Simulation summary

Crystal, Space group, System, Method, Density of states within about 0.4 eV of the Fermi level [states/eV per atom]
orthorhombic Mo₂WTa, #44, "neutral W-on-Mo antisite defect (W_{Mo}) (next to 2 Mo, 4 Ta and 2 W), 36-atom cell", HSE03, 0.383